First-principles data

Formula & Symmetry & System & Functional & Remark & Result \\
\hline
Mo2WZrS8 & P3m1 & neutral v_S (site 4 of 8), 36-atom cell & rVV10 & - & density of states within about 0.4 eV of the Fermi level 0.254 states/eV per atom \\
Ge4SeTe3 & Pm & neutral v_Te (site 2 of 2), 32-atom cell, from the pure elements & PET-OMat-S (machine-learned potential) & - & formation energy 2.0 eV \\
TiCu2Al & Fm-3m & V substituting for Ti, 25% V & GAM & doubtful & net spin moment of the cell 2.295 μB \\
Pd2ZrSb & P6_3/mmc & - & r2SCAN-L & - & density of states within about 0.4 eV of the Fermi level 0.545 states/eV per atom \\